formula; system; functional; remark; initial-state In 1s binding-energy shift (relative to its element's mean in the defect-free film) [eV]
a-InGaZnO₄ obtained at a quenching rate of 3 K ps⁻¹; "In atom (neighbours O at 2.05, 2.09, 2.16, 2.30, 2.36 and 2.42 Å; nearest metal Zn at 3.00 Å), quenched structure 3, no defects"; DFT (r2SCAN); "not checked against measurements; a learned potential made the glass"; -0.03